Formula & System & Functional & Remark & Thermodynamic charge-state transition energy (+2/+1) measured from the valence band top of amorphous HfO$_2$ [eV] \\
\hline
V_O with 2 Al replacing 2 adjacent Hf near the a-HfO$_2$/a-SiO$_2$ interface & depth in a-HfO$_2$ = 1.2 Å, relative to interface 1 & TASK & one site in one model; a metastable level in HSE06; the glass itself may hold the carrier; a nearby site is lower; a lower state of another sort isn't counted; involves a charge at which the stack's own anions bond to each other; the same calculation in HSE06 missed its lab check & 0.57 \\